First-principles data

When Li4Hg16Zn13Mn2Se32 (space group Cmm2) is calculated with r²SCAN+rVV10, the volumetric mass density is 6.64 g/cc, the signed distance to the hull of all other phases (positive above) is 77 meV/atom, the cohesive energy is 2.54 eV atom⁻¹ and the total density of states (TDOS) at EF is 0.11 per eV per atom.
When H2HfS (space group Pmmn) is calculated with r2SCAN, the volumetric mass density is 8.25 g/cc, the cohesive energy is 4.40 eV atom⁻¹ and the total density of states (TDOS) at EF is 0.006 per eV per atom.
When In4Pt2Sc5 (space group Pbam) is calculated with r2SCAN, the volumetric mass density is 7.80 g/cc, the signed distance to the hull of all other phases (positive above) is -12 meV/atom, the cohesive energy is 4.64 eV atom⁻¹ and the total density of states (TDOS) at EF is 0.46 per eV per atom.
We ran r2SCAN on cesium orthoborate (Cs3BO3) (space group R-3c) and found that its volumetric mass density is 4.45 g/cc, its signed distance to the hull of all other phases (positive above) is 58 meV/atom and its cohesive energy is 4.39 eV atom⁻¹.
When K2Sc9Te10 (space group P-3m1) is calculated with r²SCAN+rVV10, the volumetric mass density is 4.97 g/cc, the signed distance to the hull of all other phases (positive above) is 56 meV/atom, the cohesive energy is 4.38 eV atom⁻¹ and the total density of states (TDOS) at EF is 0.40 per eV per atom.
We ran r²SCAN+rVV10 on K2O3Sn2 (space group Pmna) and found that its volumetric mass density is 4.20 g/cc, its signed distance to the hull of all other phases (positive above) is 8 meV/atom and its cohesive energy is 4.10 eV atom⁻¹. Experimentally, K2O3Sn2 (rhombohedral, R-3m) has a density of 3.98 g/cm³.
We ran r2SCAN on AcN3Zr2 (space group Immm) and found that its volumetric mass density is 8.20 g/cc, its signed distance to the hull of all other phases (positive above) is 35 meV/atom, its cohesive energy is 6.58 eV atom⁻¹ and its total density of states (TDOS) at EF is 0.30 per eV per atom.
We ran r2SCAN on BaLiO6OsSr (space group F-43m) and found that its volumetric mass density is 6.79 g/cc, its signed distance to the hull of all other phases (positive above) is 12 meV/atom and its cohesive energy is 5.27 eV atom⁻¹.
We ran r2SCAN on Hf2N3Sc2 (space group R-3m) and found that its volumetric mass density is 8.84 g/cc, its signed distance to the hull of all other phases (positive above) is 34 meV/atom, its cohesive energy is 6.85 eV atom⁻¹ and its total density of states (TDOS) at EF is 0.34 per eV per atom.
When ordered MoSe0.5S1.5 (space group P63/mmc) is calculated with r²SCAN+rVV10, the volumetric mass density is 5.42 g/cc, the signed distance to the hull of all other phases (positive above) is 1 meV/atom and the cohesive energy is 4.90 eV atom⁻¹.
We ran r2SCAN on Mn3SiZr2 (space group P63/mmc) and found that its volumetric mass density is 6.39 g/cc, its signed distance to the hull of all other phases (positive above) is 68 meV/atom, its cohesive energy is 4.69 eV atom⁻¹ and its total density of states (TDOS) at EF is 0.62 per eV per atom.
We ran r2SCAN on Al4Co3Li2 (space group I4/mmm) and found that its volumetric mass density is 4.23 g/cc, its signed distance to the hull of all other phases (positive above) is 31 meV/atom, its cohesive energy is 3.91 eV atom⁻¹ and its total density of states (TDOS) at EF is 0.29 per eV per atom.
When GeS (space group Pm) is calculated with r²SCAN+rVV10, the volumetric mass density is 4.13 g/cc and the cohesive energy is 3.82 eV atom⁻¹. As measured, GeS (Pnma) has a cohesive energy of 715 kJ/mol (heats of formation). As measured, GeS (amorphous) has a density of 3.31 g/cm³ (red-brown form, specific gravity).
When Ti2CSb2 (space group P-3m1) is calculated with r2SCAN, the volumetric mass density is 6.12 g/cc, the signed distance to the hull of all other phases (positive above) is 21 meV/atom, the cohesive energy is 5.02 eV atom⁻¹ and the total density of states (TDOS) at EF is 0.40 per eV per atom.
When wurtzite BeTe (space group P63mc) is calculated with r²SCAN+rVV10, the volumetric mass density is 5.03 g/cc, the signed distance to the hull of all other phases (positive above) is 6 meV/atom and the cohesive energy is 3.64 eV atom⁻¹. As measured, BeTe (F-43m) has a cohesive energy of 661 kJ/mol, or 3.43 eV per atom (heats of formation). As measured, BeTe (zincblende, F-43m) has a density of 5.1 g/cm³.
We ran r2SCAN on HoLi2Te4Y (space group P2/m) and found that its volumetric mass density is 5.62 g/cc and its signed distance to the hull of all other phases (positive above) is 37 meV/atom.
We ran r²SCAN+rVV10 on Rb2NaBi (space group P63/mmc) and found that its volumetric mass density is 3.93 g/cc, its signed distance to the hull of all other phases (positive above) is -12 meV/atom and its cohesive energy is 1.84 eV atom⁻¹.
We ran r2SCAN on GaHoO3 (space group Ia-3) and found that its volumetric mass density is 7.78 g/cc and its signed distance to the hull of all other phases (positive above) is 27 meV/atom.
We ran r²SCAN+rVV10 on HgCd3 (space group P63/mmc) and found that its volumetric mass density is 10.33 g/cc, its signed distance to the hull of all other phases (positive above) is 4 meV/atom, its cohesive energy is 1.19 eV atom⁻¹ and its total density of states (TDOS) at EF is 0.28 per eV per atom.
When Mg13Sb9 (space group R-3m) is calculated with r²SCAN+rVV10, the volumetric mass density is 3.24 g/cc, the signed distance to the hull of all other phases (positive above) is 109 meV/atom and the cohesive energy is 2.59 eV atom⁻¹.
When Sc3SbSe2 (space group C2/c) is calculated with r2SCAN, the volumetric mass density is 5.20 g/cc, the signed distance to the hull of all other phases (positive above) is 42 meV/atom, the cohesive energy is 4.85 eV atom⁻¹ and the total density of states (TDOS) at EF is 0.52 per eV per atom.
When ordered Sn0.25Ge0.5Si0.25 (space group I-42d) is calculated with r2SCAN, the volumetric mass density is 4.92 g/cc, the signed distance to the hull of all other phases (positive above) is 38 meV/atom and the cohesive energy is 3.88 eV atom⁻¹.
When B10Mg3Na2Sc3 (space group P3m1) is calculated with r²SCAN+rVV10, the volumetric mass density is 2.67 g/cc, the signed distance to the hull of all other phases (positive above) is 35 meV/atom, the cohesive energy is 5.12 eV atom⁻¹ and the total density of states (TDOS) at EF is 0.19 per eV per atom.
We ran r2SCAN on Ga3Ge4Ni4 (space group R-3m) and found that its volumetric mass density is 7.66 g/cc, its signed distance to the hull of all other phases (positive above) is 35 meV/atom, its cohesive energy is 4.12 eV atom⁻¹ and its total density of states (TDOS) at EF is 0.31 per eV per atom.